Simulation summary

Compound	Case	Theory	Remark	(-/0) thermodynamic transition level above the valence band edge [eV]	(-/0) thermodynamic transition level below the conduction band edge [eV]
alpha-GaN	interstitial F atom, spin magnetic moments of 1 and 0 μB in charge states 0 and -1, respectively	HISS	one charge is never the lowest (negative U); this method missed its lab check	1.16	2.90